Formula & Case & Functional & Remark & Result \\
\hline
bare Mo(110) substrate & ordered monolayer of the phosphonic acid C6H7O3P (R-PO(OH)2 → RPO3H* + ½ H2, R = phenyl) & optB88-vdW on rev-vdW-DF2 geometries & this kind of calculation missed its lab check & packing density with the lowest energy per molecule among 3.58, 4.09 and 4.77 4.77 molecules/nm² \\
Cu2O(100) with 5.6 bridging OH per nm² (a model of copper's native oxide) & reaction [C4H9O3P]H* + MoCl5 → [C4H9O3P]MoCl4* + HCl at a full inhibitor layer of butylphosphonic acid (bound by BuPO3H2 + OH* → PC4H10O3* + H2O; 5.6 per nm²), less one molecule per cell,, 1.43 nm² cell & optB88-vdW//r2SCAN+rVV10 & not checked against measurements; the reference layer relaxed to a lower form & net reaction energy with reactants and products at infinite separation 0.95 eV \\
a-InGaZnO$_{4}$ at a low density of 5.24 g/cm³ & O atom (bonded to 1 In, 1 Ga and 1 Zn; 2.85 Å from the defect) at an O vacancy holding two H (charge +2; as one H on metal and a hydroxyl; the missing O was bonded to 2 Ga and 1 Zn; nearest metals Ga at 1.7 Å, Ga at 1.9 Å, In at 4.0 Å, Ga at 4.0 Å and Zn at 4.2 Å) & LAK on r2SCAN geometries & such values missed their lab check; a learned potential made the glass & ¹⁷O quadrupolar coupling constant C_Q 4.76 MHz \\
atomic O adsorbed on bare tetragonal SrTiO3(001), TiO2-ended & surface coverage 0.83 /nm² & rev-vdW-DF2//r2SCAN+rVV10 & not checked against measurements; the real surface's reconstruction is left out & energy of adsorption, negative when adsorption is favorable -2.90 eV; adsorption energy referenced to half a gas-phase O$_{2}$ molecule 0.18 eV \\
aqueous SiF$_{3}$-OSi(OSiH$_{3}$)$_{3}$ + HF$_{2}$⁻ reaction (Si–O cleavage, SiO$_{2}$ cluster model) & associative attack at 1 molar etchant, with 3 more water molecules included explicitly & PBE0-D3(BJ)/SMD//B3LYP-D4 & this method missed its lab check; in ωB97M-V/SMD it lies below a neighboring minimum, so is no barrier from that side & Gibbs free energy of TS3 (H transfer) relative to the separated reactants at 25 °C -32.4 kJ mol⁻¹ \\
Pca2_1 HfO$_{2}$ (010) slab in vacuum (8 cation layers) & polar axis [001], no adsorbates & HSE06 on r2SCAN+rVV10 geometries & not checked against measurements & γ$_{surf}$ (mean of both faces) 1.93 J/m^2; ΔE$_{tot}$ w.r.t. the bulk P21/c phase 468.2 meV per cation; bulk energy of the parent phase with respect to monoclinic P21/c bulk 72.4 meV per cation; magnitude of the vacuum-level offset between the two faces 0.00 eV \\
first intermediate in the cleavage of the In–N bond of the InN cluster model In(OH)F(H$_{2}$O)-NHIn(OH)$_{2}$(H$_{2}$O) by HF$_{2}$⁻ in water & 3 further explicit waters, etchant at 1 mol/L, a path on which the metal first binds the new group; at this point: with the bond whole and a new group other than water on the metal & B3LYP-D4/C-PCM & - & length of the In–N bond to the leaving group 2.223 Å \\
erbium-doped Hf$_{0.5}$Zr$_{0.5}$O$_{2}$ in the polar Pca2_1 phase, Er on 6.25% of cation sites with compensating V_O on 1.56% of O sites & zero external stress, random alloy modelled by one Hf$_{15}$Zr$_{15}$Er$_{2}$O$_{63}$ SQS & r2SCAN+rVV10 & - & mean Born dynamical charge of Er 3.92 e; mean Born dynamical charge of Hf 5.22 e; mean Born dynamical charge of Zr 5.29 e; mean Born dynamical charge of O -2.63 e \\
zinc blende ClCu & - & rev-vdW-DF2 & has imaginary modes & ω$_{max}$ (no LO–TO splitting) 250 1/cm; ZPE 0.025 eV atom⁻¹; vibrational entropy S$_{vib}$(298 K), per mol f.u. 88.9 J/(mol K) \\
rutile modification of TiO$_{2}$ & (100) film strained 50% of the way to the lattice of MoO2, space group Pnnm, the ideal rutile cell's axes & DFT-LDA & the same calculation in r2SCAN+rVV10 missed its lab check; r2SCAN+rVV10 missed a lab check of how strain shifts anatase's soft mode; undoped rutile TiO2 comes out much too soft & soft-mode frequency along the a axis 146 1/cm; soft-mode wavenumber along b 125 1/cm; soft phonon frequency for polarization along c 158 1/cm; soft-mode share of the a-axis lattice permittivity 0.96; ratio of the soft-mode dielectric strength to the ionic permittivity along b 0.98; soft-mode fraction of the ionic dielectric constant along c 1 \\
gaseous Be(OH) & name: hydroxoberyllium & r2SCAN-D4//ωB97X-D3(BJ) & not checked against measurements & vertical IE 8.48 eV; AIE 8.34 eV; vertical electron affinity EA_v 0.55 eV; EA_adiab 0.63 eV; anion VDE 0.71 eV \\
out-diffusion of oxygen at the (110) face of niobium & 1.6 O atoms/nm², from the lowest-energy site at a depth of 2.15–4.3 Å to the lowest-energy site within 2.15 Å below the surface & BEEF-vdW on rescaled rev-vdW-DF2 geometries & - & overall classical barrier height (ZPE excluded) 1.44 eV \\
amorphous phase of In-Ga-Zn-O with 2:1:2 cation stoichiometry & Zn atom (with a share of the trapped electrons; neighbours O at 1.99, 2.06 and 2.14 Å; nearest metal Zn at 2.50 Å; 1.78 Å from the defect) at an O vacancy (charge 0; the missing O was bonded to 1 In, 1 Ga and 2 Zn; nearest metals Zn at 1.6 Å, Ga at 1.8 Å, Zn at 1.8 Å, In at 2.9 Å and Zn at 3.4 Å) & r2SCAN meta-GGA & not checked against measurements; a learned potential made the glass; with the core hole its sign may differ & Zn 1s binding energy shift without final-state effects, relative to the Zn average in the defect-free film 0.74 eV; initial-state Zn 1s core-level binding energy shift relative to the same atom in the defect-free structure 0.55 eV \\
Ru(0001) with one hcp-bound O atom per four top-layer Ru atoms (2×2 periodicity) & Si atom (bonded to 4 O) of intact adsorbed Si(OEt)4, at a coverage of 0.99/nm² & r2SCAN ΔSCF on r2SCAN+rVV10 geometries & its lab check passed, but had no case like this; the hole is probably overscreened in this small cell & Fermi-referenced Si 2p3/2 XPS binding energy calibrated to a single measured peak 102.89 eV \\
oxygen vacancy near the a-Al$_{2}$O$_{3}$/a-In$_{3}$GaZn$_{2}$O$_{8}$ interface & site in the amorphous Al$_{2}$O$_{3}$ film, 2.1 Å off interface 2, CN = 2 (Al) & TASK & one site in one model; not converged with the cell's size; a lower structure may be missing; the same calculation in HSE06 missed its lab check & effective correlation energy U_eff at charge state +1 -0.74 eV \\
reaction Ti(CH3CH(CH3)O)3(NH3)* → Ti(CH3CH(CH3)OH)(CH3CH(CH3)O)2(NH2)* on N/Ti-terminated TiN(100) & - & rev-vdW-DF2 & - & d$_{TS}$(N-H), breaking bond 1.43 Å; oxygen-hydrogen distance in the activated complex (bond being formed) 1.15 Å; rigid-slab imaginary frequency at the first-order saddle point, given as a positive number 783 1/cm; q$_{Bader}$(ads) at the TS -0.33 e; ΔE$_{ZPE}$‡ for the forward reaction -0.12 eV \\